V_O–S complex near the a-SiO2/a-InGaZnO4 interface, model 2, a-InGaZnO4 side of interface 1, d = 1.2 Å by r²SCAN (remark: one site in one model; the glass itself may hold the carrier; includes a wider rearrangement of the stack; its depth differs with its charge; the same calculation in HSE06 missed its lab check) -> defect level (+2/0) above E_V of a-InGaZnO4 0.50 eV
V_O with 2 added Cl near the a-Al2O3/a-InGaZnO4 interface, a-InGaZnO4 side of interface 1, d = 0.2 Å by TASK (remark: one site in one model; the glass itself may hold the carrier; the same calculation in HSE06 missed its lab check) -> defect level (+2/0) above E_V of a-InGaZnO4 0.25 eV